Simulation summary

With r²SCAN+rVV10, we obtain for rock-salt zirconium(III) nitride a magnetization M of 0.0 μB per atom.
Calculations on As2Ga3GeSb [Imm2] with r²SCAN+rVV10 yield a formation energy with respect to competing phases of 34 meV/atom and a cohesive energy (E_coh) of 3.43 eV atom⁻¹.
Calculations on Y2Zr2N3 [C2/m] with DFT (r2SCAN) yield a cell volume per atom of 15 Å³ per atom.
Calculations on CsKSb [Pnma] (temperature: 300) with Boltzmann equation in the hybrid HSE06 yield a mean relative phonon linewidth at 300 K (BTE, HSE06) of 9.30 %.
Calculations on Co3IrGe3Sb6Te3 [R-3] with DFT (r2SCAN) yield a magnetization M of 0.0 μB per atom.
Calculations on F5InZr [Cmce] (wavelength: 193) with HSE06 with independent particles yield a HSE06 absorption coefficient at 193 nm of 32.81 per μm, an ε∞ (HSE06-IPA) of 3.05 and a constringence from HSE06 hybrid-functional bands of 21.3.
With r²SCAN+U+rVV10, we obtain for CuO3Y [Pnma] a shear modulus μ of 69 GPa and an E of 180 GPa.
Calculations on Bi3CuHo5 [P63/mcm] (wavelength: 633, thickness: 10) with r²SCAN, for the best-conducting or the mean polarisation (remark: above a zero of ε1 at 1.43 eV that is too damped to count) yield an energy ħω_pl of the lowest plasma resonance (highest-conductivity or mean polarisation) of 14.73 eV.
Calculations on AgAuHg [P3m1] with r²SCAN+rVV10 yield a plasma frequency along the a axis of 7.56 eV, a plasma frequency along the b axis of 7.56 eV, a ħω_p,c of 7.86 eV and a maximum plasma frequency over all directions of 7.86 eV.
With r²SCAN+rVV10, we obtain for Ca4LiNaO2Sb2(001) [I4/mmm] a surface energy of 1.2 J/m2.
With Boltzmann equation in PET-MAD, on a structure that the potential relaxed and DFT didn't, we obtain for NaCoGe2O6 [P-31m] (temperature: 300) a κC/(κP + κC) at 300 K (phonon BTE, ML potential) of 2.85 %, a fraction of the scattering of heat-carrying phonons arising from four-phonon (4ph) processes at 300 K in a Boltzmann transport calculation with a machine learning interatomic potential (MLIP) of 11.2 %, a MLIP-BTE mean free path Λ50 at 50% thermal conductivity accumulation at 300 K of 33.5 nm, a κph(300 K) along a from Boltzmann transport with a machine-learned force field of 21.10 W m⁻¹ K⁻¹, a MLIP-based phonon thermal conductivity in the b direction at 300 K from Boltzmann transport theory of 21.10 W m⁻¹ K⁻¹ and a κph ∥ c (300 K, BTE, ML potential) of 1.88 W m⁻¹ K⁻¹.
Calculations on AgAuSiTe4Zn [I-4] (temperature: 300) with Boltzmann equation in PET-MAD, on a structure that the potential relaxed and DFT didn't yield an avg. phonon linewidth/frequency (300 K, BTE, ML potential) of 12.49 %.